crystal  system  functional  remark  result
bare monoclinic HfO2(-111) substrate  ordered monolayer of the carboxylic acid C7HF5O2 (R-COOH → RCOO* + H*, R = pentafluorophenyl, H* on a surface anion)  r2SCAN+rVV10 on rev-vdW-DF2 geometries  not checked against measurements; a small difference, which magnifies errors  reaction energy per added molecule (on going from 2.29 to 3.44 per nm², negative if favourable) -3.0 eV
bare Nb(110)  ordered monolayer of the carboxylic acid C7H6O2 (R-COOH → RCOO* + ½ H2, R = phenyl)  rev-vdW-DF2  not checked against measurements; a small difference, which magnifies errors; at one density or more, a carboxylate has bent over, and binds through its carbon too  reaction energy per added molecule (on going from 3.72 to 4.34 per nm², negative if favourable) -3.4 eV; reaction energy per added molecule (on going from 4.34 to 5.21 per nm², negative if favourable) -1.0 eV